Computed values

- monoclinic ordered Hf$_{0.5}$Zr$_{0.5}$O$_2$ (space group #14), +3% equibiaxial strain in (001): DFT-PBEsol maximum distance from Zr to its first-shell neighbors 2.142 Å, out-of-plane strain ε$_⊥$ for the (001) orientation -2.406 %
- rhombohedral ordered Hf$_{0.75}$Zr$_{0.25}$C (space group #166), -2.25% [0001] uniaxial strain: DFT-PBEsol density of electronic states g(E) within roughly 0.2 eV on either side of the Fermi level 0.143 states/eV per atom
- orthorhombic PtPdGe$_2$ (space group #26), +2% [001] uniaxial strain: DFT-PBEsol atomic volume 16 A^3/atom
- orthorhombic MnFePdNi (space group #47): SevenNet-l3i5 (machine-learned potential) G$_H$ 46.06 GPa, Hill-averaged Young's modulus 122.3 GPa, ν (Hill average) 0.327, isotropic aggregate V$_P$ 4.459 km s⁻¹, S-wave velocity of the polycrystalline material 2.259 km s⁻¹, Θ$_D$ (elastic) 323.2 K
- tetragonal TiNiSi$_2$ (space group #123), +2% [001] uniaxial strain: MACE-MPA-0 (machine-learned potential) atomic volume 13 A^3/atom
- monoclinic ordered Sc$_{0.6}$Ga$_{0.4}$N (space group #12), -2.25% equibiaxial strain in (001): WC direction-averaged hole mass m$_h$ (harmonic mean) 0.469 m_0
- HfF2I2 (space group Cmmm), at 0.5 GPa: PBE+D3(BJ) maximum distance from F to its first-shell neighbors 2.065 Å, ΔV/V -2.208 %
- klockmannite CuSe, +2.4% [0001] uniaxial strain: PET-OMat-S (machine-learned potential) E$_{strain}$ 3.906 meV atom⁻¹, axial stress under uniaxial loading (tensile positive) 2.525 GPa